Simulation summary

3C-SiC [F-43m], indium replacing carbon (In_{C}), defect conc. 1E20/cm3, q = +1, 2 unpaired e⁻, excl. free-carrier scattering by PBEsol (partly with r2SCAN force constants) + T-matrix and Boltzmann transport (remark: the same calculation in r2SCAN missed its lab check on dopants that give free carriers; the defect's scattering is probably a little low; leaves out scattering by the defect's spin or reorientation; may not be converged in the phonon mesh; rough, as its electronic state depends on the k-points) → phonon thermal conductivity at room temperature with mean free paths limited to 20 nm by boundary scattering 25.6 W m⁻¹ K⁻¹, phonon thermal conductivity at room temperature with mean free paths limited to 100 nm by boundary scattering 48.8 W m⁻¹ K⁻¹, phonon thermal conductivity at room temperature with mean free paths limited to 1000 nm by boundary scattering 69.9 W m⁻¹ K⁻¹
zinc-blende AlP [F-43m], interstitial Ni, neutral by PBEsol (partly with r2SCAN force constants) + T-matrix and Boltzmann transport (remark: the same calculation in r2SCAN missed its lab check) → κph (T = 300 K, n_def = 1 × 10¹⁷ cm⁻³) 82.3 W m⁻¹ K⁻¹, lattice component of the thermal conductivity at room temperature with 1 × 10¹⁸ defects per cm³ 80.0 W m⁻¹ K⁻¹, lattice heat conductivity for 1 × 10¹⁹ defects per cubic centimeter at room temperature 70.3 W m⁻¹ K⁻¹, lattice contribution to the thermal conductivity at room temperature with 1 × 10²⁰ defects per cm³ 44.1 W m⁻¹ K⁻¹, phonon thermal conductivity at room temperature and a defect density of 1 × 10²¹ cm⁻³ 17.9 W m⁻¹ K⁻¹
β-Ga2O3 [C2/m], Mn on Ga's site, octahedral Ga site, charge +1, 3 unpaired electrons, no free-carrier scattering, 1e20 defects/cm³, averaged over directions by HSE06 (partly with r2SCAN force constants) + T-matrix and Boltzmann transport (remark: the same calculation in r2SCAN missed its lab check on dopants that give free carriers; the defect's scattering is probably a little low; leaves out scattering by the defect's spin or reorientation) → phonon thermal conductivity at room temperature with mean free paths limited to 20 nm by boundary scattering 5.38 W m⁻¹ K⁻¹, phonon thermal conductivity at room temperature with mean free paths limited to 100 nm by boundary scattering 8.58 W m⁻¹ K⁻¹, phonon thermal conductivity at room temperature with mean free paths limited to 1000 nm by boundary scattering 12.9 W m⁻¹ K⁻¹
ZnInGaO4 [R3m], boron replacing gallium (B_{Ga}), ordered structure, charge state +2, off-center B, free-carrier scattering neglected, defect concentration 1 × 10²⁰ cm⁻³ by r2SCAN + T-matrix and Boltzmann transport (remark: this method missed its lab check on dopants that give free carriers; the defect's scattering is probably a little low; the real, disordered material conducts heat much less well) → κph(300 K) along c 13.2 W m⁻¹ K⁻¹
GaSb, oxygen replacing antimony (O_{Sb}), charge state -1, off-center O, free-carrier scattering neglected, defect concentration 1×10²⁰ cm⁻³ by r2SCAN + T-matrix and Boltzmann transport (remark: this method missed its lab check on dopants that give free carriers; the defect's scattering is probably a little low) → phonon thermal conductivity at room temperature with mean free paths limited to 20 nm by boundary scattering 2.92 W m⁻¹ K⁻¹, phonon thermal conductivity at room temperature with mean free paths limited to 100 nm by boundary scattering 5.06 W m⁻¹ K⁻¹, phonon thermal conductivity at room temperature with mean free paths limited to 1000 nm by boundary scattering 8.17 W m⁻¹ K⁻¹
Ge, tellurium at a substitutional site (Te_{Ge}), neutral charge state by r2SCAN + T-matrix and Boltzmann transport (remark: this method missed its lab check; sensitive to a small gap between the defect's levels) → κph (T = 300 K, n_def = 1 × 10¹⁷ cm⁻³) 60.3 W m⁻¹ K⁻¹, lattice component of the thermal conductivity at room temperature with 1 × 10¹⁸ defects per cm³ 59.7 W m⁻¹ K⁻¹, lattice heat conductivity for 1 × 10¹⁹ defects per cubic centimeter at room temperature 54.9 W m⁻¹ K⁻¹, lattice contribution to the thermal conductivity at room temperature with 1 × 10²⁰ defects per cm³ 37.3 W m⁻¹ K⁻¹, phonon thermal conductivity at room temperature and a defect density of 1 × 10²¹ cm⁻³ 15.1 W m⁻¹ K⁻¹
ZnSe, aluminum replacing zinc (Al_{Zn}), defects of charge +1, ignoring scattering from mobile carriers by r2SCAN + T-matrix and Boltzmann transport (remark: this method missed its lab check on dopants that give free carriers; the defect's scattering is probably a little low) → κph (T = 300 K, n_def = 1 × 10¹⁷ cm⁻³) 18.2 W m⁻¹ K⁻¹, lattice component of the thermal conductivity at room temperature with 1 × 10¹⁸ defects per cm³ 18.1 W m⁻¹ K⁻¹, lattice heat conductivity for 1 × 10¹⁹ defects per cubic centimeter at room temperature 17.8 W m⁻¹ K⁻¹, lattice contribution to the thermal conductivity at room temperature with 1 × 10²⁰ defects per cm³ 15.9 W m⁻¹ K⁻¹, phonon thermal conductivity at room temperature and a defect density of 1 × 10²¹ cm⁻³ 10.6 W m⁻¹ K⁻¹
ZnTe, carbon replacing zinc (C_{Zn}), neutral charge state by r2SCAN + T-matrix and Boltzmann transport (remark: this method missed its lab check) → κph (T = 300 K, n_def = 1 × 10¹⁷ cm⁻³) 18.1 W m⁻¹ K⁻¹, lattice component of the thermal conductivity at room temperature with 1 × 10¹⁸ defects per cm³ 17.9 W m⁻¹ K⁻¹, lattice heat conductivity for 1 × 10¹⁹ defects per cubic centimeter at room temperature 16.4 W m⁻¹ K⁻¹, lattice contribution to the thermal conductivity at room temperature with 1 × 10²⁰ defects per cm³ 10.3 W m⁻¹ K⁻¹, phonon thermal conductivity at room temperature and a defect density of 1 × 10²¹ cm⁻³ 3.68 W m⁻¹ K⁻¹
MgO, boron replacing oxygen (B_{O}), uncharged, 3 unpaired e⁻ by PBEsol (partly with r2SCAN force constants) + T-matrix and Boltzmann transport (remark: the same calculation in r2SCAN missed its lab check; leaves out scattering by the defect's spin or reorientation) → κph (T = 300 K, n_def = 1 × 10¹⁷ cm⁻³) 54.2 W m⁻¹ K⁻¹, lattice component of the thermal conductivity at room temperature with 1 × 10¹⁸ defects per cm³ 54.1 W m⁻¹ K⁻¹, lattice heat conductivity for 1 × 10¹⁹ defects per cubic centimeter at room temperature 53.1 W m⁻¹ K⁻¹, lattice contribution to the thermal conductivity at room temperature with 1 × 10²⁰ defects per cm³ 45.9 W m⁻¹ K⁻¹, phonon thermal conductivity at room temperature and a defect density of 1 × 10²¹ cm⁻³ 27.8 W m⁻¹ K⁻¹
α-Al2O3, scandium replacing aluminum (Sc_{Al}), q = -1, S = 1/2, no electron-phonon scattering, defect density 1e20 cm⁻³, orientational average by PBEsol (partly with r2SCAN force constants) + T-matrix and Boltzmann transport (remark: the same calculation in r2SCAN missed its lab check on dopants that give free carriers; the defect's scattering is probably a little low; leaves out scattering by the defect's spin or reorientation; sensitive to a small gap between the defect's levels) → phonon thermal conductivity at room temperature with mean free paths limited to 20 nm by boundary scattering 11.1 W m⁻¹ K⁻¹, phonon thermal conductivity at room temperature with mean free paths limited to 100 nm by boundary scattering 17.9 W m⁻¹ K⁻¹, phonon thermal conductivity at room temperature with mean free paths limited to 1000 nm by boundary scattering 26.3 W m⁻¹ K⁻¹
zinc blende GeSi, rhodium replacing germanium (Rh_{Ge}), ordered structure, neutral charge state with 1 unpaired electron, defect concentration 1×10²⁰ cm⁻³ by r2SCAN + T-matrix and Boltzmann transport (remark: this method missed its lab check; leaves out scattering by the defect's spin or reorientation; rough, as its electronic state depends on the k-points; the real, disordered material conducts heat much less well) → phonon thermal conductivity at room temperature with the defect's mass mismatch but unchanged force constants 99.7 W m⁻¹ K⁻¹, LTC at room temperature with the defect modelled solely by changes in interatomic force constants 33.4 W m⁻¹ K⁻¹
BN [F-43m], interstitial Si, charge +2, no free-carrier scattering, 1e20 defects/cm³ by PBEsol (partly with r2SCAN force constants) + T-matrix and Boltzmann transport (remark: the same calculation in r2SCAN missed its lab check on dopants that give free carriers; the defect's scattering is probably a little low; from a small supercell, whose images affect the defect strongly) → phonon thermal conductivity at room temperature with mean free paths limited to 20 nm by boundary scattering 48.9 W m⁻¹ K⁻¹, phonon thermal conductivity at room temperature with mean free paths limited to 100 nm by boundary scattering 98.6 W m⁻¹ K⁻¹, phonon thermal conductivity at room temperature with mean free paths limited to 1000 nm by boundary scattering 143 W m⁻¹ K⁻¹
cassiterite (SnO2), lanthanum replacing tin (La_{Sn}), defects of charge -1 at 1×10²⁰ cm⁻³, no scattering by free electrons or holes, mean over crystal directions by PBEsol (partly with r2SCAN force constants) + T-matrix and Boltzmann transport (remark: the same calculation in r2SCAN missed its lab check on dopants that give free carriers; the defect's scattering is probably a little low) → LTC at room temperature with the defect modelled solely by changes in interatomic force constants 26.1 W m⁻¹ K⁻¹
InN, tungsten replacing indium (W_{In}), defects of charge +3 at 1×10²⁰ cm⁻³, no scattering by free electrons or holes, mean over crystal directions by HSE06 (partly with r2SCAN force constants) + T-matrix and Boltzmann transport (remark: the same calculation in r2SCAN missed its lab check on dopants that give free carriers; the defect's scattering is probably a little low; from a small supercell, whose images affect the defect strongly) → LTC at room temperature with the defect modelled solely by changes in interatomic force constants 57.4 W m⁻¹ K⁻¹
Si, ruthenium interstitial (Ru_{i}), charge q = 0, 2S = 2, n_def = 1×10²⁰ cm⁻³ by PBEsol (partly with r2SCAN force constants) + T-matrix and Boltzmann transport (remark: the same calculation in r2SCAN missed its lab check; leaves out scattering by the defect's spin or reorientation; from a small supercell, whose images affect the defect strongly) → lattice thermal conductivity κL at room temperature with the defect modeled as a massless force-constant perturbation 101 W m⁻¹ K⁻¹
InP, potassium replacing indium (K_{In}), charge state -2, off-center K, free-carrier scattering neglected, defect concentration 1×10²⁰ cm⁻³ by PBEsol (partly with r2SCAN force constants) + T-matrix and Boltzmann transport (remark: the same calculation in r2SCAN missed its lab check on dopants that give free carriers) → phonon thermal conductivity at room temperature with the defect's mass mismatch but unchanged force constants 31.9 W m⁻¹ K⁻¹
c-BP, hydrogen replacing phosphorus (H_{P}), q = -1, spin 1/2, with off-center relaxation of H, defects at 1×10²⁶ m⁻³, phonon-electron scattering omitted by HSE06 (partly with r2SCAN force constants) + T-matrix and Boltzmann transport (remark: the same calculation in r2SCAN missed its lab check on dopants that give free carriers; leaves out scattering by the defect's spin or reorientation; from a small supercell, whose images affect the defect strongly) → phonon thermal conductivity at room temperature with the defect's mass mismatch but unchanged force constants 359 W m⁻¹ K⁻¹, LTC at room temperature with the defect modelled solely by changes in interatomic force constants 145 W m⁻¹ K⁻¹
ZnO, platinum replacing zinc (Pt_{Zn}), charge -1, 1 unpaired electron, off-site Pt, no free-carrier scattering, direction-averaged by HSE06 (partly with r2SCAN force constants) + T-matrix and Boltzmann transport (remark: the same calculation in r2SCAN missed its lab check on dopants that give free carriers; the defect's scattering is probably a little low; leaves out scattering by the defect's spin or reorientation) → κph (T = 300 K, n_def = 1 × 10¹⁷ cm⁻³) 54.0 W m⁻¹ K⁻¹, lattice component of the thermal conductivity at room temperature with 1 × 10¹⁸ defects per cm³ 52.6 W m⁻¹ K⁻¹, lattice heat conductivity for 1 × 10¹⁹ defects per cubic centimeter at room temperature 43.8 W m⁻¹ K⁻¹, lattice contribution to the thermal conductivity at room temperature with 1 × 10²⁰ defects per cm³ 23.4 W m⁻¹ K⁻¹, phonon thermal conductivity at room temperature and a defect density of 1 × 10²¹ cm⁻³ 7.88 W m⁻¹ K⁻¹
zinc-blende GaAs [F-43m], Ir on Ga's site, neutral, 1e20 defects/cm³ by r2SCAN + T-matrix and Boltzmann transport (remark: this method missed its lab check; rough, as its electronic state depends on the k-points; rough, as its distortion may be an artifact of one k-point) → phonon thermal conductivity at room temperature with the defect's mass mismatch but unchanged force constants 26.1 W m⁻¹ K⁻¹, LTC at room temperature with the defect modelled solely by changes in interatomic force constants 16.5 W m⁻¹ K⁻¹
rutile GeO2, carbon replacing oxygen (C_{O}), -1 charge state with 1 unpaired spin, without phonon-carrier scattering, isotropic average by HSE06 (partly with r2SCAN force constants) + T-matrix and Boltzmann transport (remark: the same calculation in r2SCAN missed its lab check on dopants that give free carriers; the defect's scattering is probably a little low; leaves out scattering by the defect's spin or reorientation) → κph (T = 300 K, n_def = 1 × 10¹⁷ cm⁻³) 52.5 W m⁻¹ K⁻¹, lattice component of the thermal conductivity at room temperature with 1 × 10¹⁸ defects per cm³ 52.4 W m⁻¹ K⁻¹, lattice heat conductivity for 1 × 10¹⁹ defects per cubic centimeter at room temperature 52.0 W m⁻¹ K⁻¹, lattice contribution to the thermal conductivity at room temperature with 1 × 10²⁰ defects per cm³ 48.2 W m⁻¹ K⁻¹, phonon thermal conductivity at room temperature and a defect density of 1 × 10²¹ cm⁻³ 33.2 W m⁻¹ K⁻¹
wurtzite BeO, gallium replacing beryllium (Ga_{Be}), defects of charge -1 at 1×10²⁰ cm⁻³, no scattering by free electrons or holes, mean over crystal directions by r2SCAN + T-matrix and Boltzmann transport (remark: this method missed its lab check on dopants that give free carriers) → phonon thermal conductivity at room temperature with the defect's mass mismatch but unchanged force constants 191 W m⁻¹ K⁻¹
β-Si3N4 [P63/m], sodium interstitial (Na_{i}), defects of charge +1 at 1×10²⁰ cm⁻³, no scattering by free electrons or holes, mean over crystal directions by PBEsol (partly with r2SCAN force constants) + T-matrix and Boltzmann transport (remark: the same calculation in r2SCAN missed its lab check on dopants that give free carriers; the defect's scattering is probably a little low; this method makes the pure crystal's conductivity far too high; rough, as an atom is too loosely held to be harmonic) → lattice thermal conductivity κL at room temperature with the defect modeled as a massless force-constant perturbation 118 W m⁻¹ K⁻¹
AlN, ruthenium interstitial (Ru_{i}), defects of charge +2 at 1×10²⁰ cm⁻³, no scattering by free electrons or holes, mean over crystal directions by HSE06 (partly with r2SCAN force constants) + T-matrix and Boltzmann transport (remark: the same calculation in r2SCAN missed its lab check on dopants that give free carriers; the defect's scattering is probably a little low) → lattice thermal conductivity κL at room temperature with the defect modeled as a massless force-constant perturbation 188 W m⁻¹ K⁻¹
cubic In2O3, gadolinium replacing indium (Gd_{In}), indium site of C2 point symmetry, uncharged, [defect] = 1 × 10²⁶ m⁻³ by PBEsol (partly with r2SCAN force constants) + T-matrix and Boltzmann transport (remark: the same calculation in r2SCAN missed its lab check) → phonon thermal conductivity at room temperature with the defect's mass mismatch but unchanged force constants 12.5 W m⁻¹ K⁻¹, LTC at room temperature with the defect modelled solely by changes in interatomic force constants 12.5 W m⁻¹ K⁻¹
GaN, tantalum interstitial (Ta_{i}), defects of charge +3 at 1×10²⁰ cm⁻³, no scattering by free electrons or holes, mean over crystal directions by r2SCAN + T-matrix and Boltzmann transport (remark: this method missed its lab check on dopants that give free carriers; the defect's scattering is probably a little low) → phonon thermal conductivity at room temperature with mean free paths limited to 20 nm by boundary scattering 12.2 W m⁻¹ K⁻¹, phonon thermal conductivity at room temperature with mean free paths limited to 100 nm by boundary scattering 20.9 W m⁻¹ K⁻¹, phonon thermal conductivity at room temperature with mean free paths limited to 1000 nm by boundary scattering 29.9 W m⁻¹ K⁻¹